First-principles data

Compound; Symmetry; Case; Theory; Calculated band gap [eV]
CdMnCl4; -; 2D slab, in-plane uniaxial ε = -2%, ⊥ shortest lattice translation; HSE06 hybrid DFT; 4.76
AuCuGe2; P-3m1; +2% biaxial strain in the (10-10) plane; DFT-LDA; 0.00
Mo3Al8; No. 12; -; DFT (PBEsol); 0.00
ordered Cd0.75Zn0.25Se; No. 6; at a pressure of 2 GPa; HSE06@PBE; 1.66